Simulation summary

RuWNbTa (space group F-43m, #216), (110) surface, 6.7 Å thin film | hybrid DFT (HSE06) (remark: doubtful) | near-Fermi-level density of states (DOS, window half-width ≈ 0.2 eV): 0.648 states/eV per atom
MnTiBa₂Se₆, (10-10) surface slab, ca. 12 Å thick | DFT-PBEsol (remark: not the ground state) | near-Fermi-level density of states (DOS, window half-width ≈ 0.2 eV): 0.303 states/eV per atom | electron spin polarization in an energy window around E_F: -5.15 % | maximum site-projected spin moment: 2.681 μB